First-principles data

bare (110)-oriented surface of rutile-structured TiO$_2$, N atom (in C2H6N; bonded to 2 C, and to Ti of the surface) of reacted Hf(NMe2)4 (split into C6H18HfN3 (on O and Ti) and C2H6N (on Ti)), areal coverage of 0.87 per square nanometer
functional: HSE06 ΔSCF on r2SCAN+rVV10 geometries
remark: its lab check passed, but had no case like this; other products may be lower
N 1s BE (vs. E$_{vac}$ of the adsorbate-free surface, one-point calibration to experiment): 403.78 eV

bimolecular gas-phase addition step BCl$_3$ + CrO$_2$Cl$_2$ → CrO(BCl$_2$O)Cl$_3$
functional: PW6B95-D3(BJ)//ωB97X-D3(BJ)
remark: not checked against measurements
ΔH$_r$(T = 298 K): 40.1 kJ/mol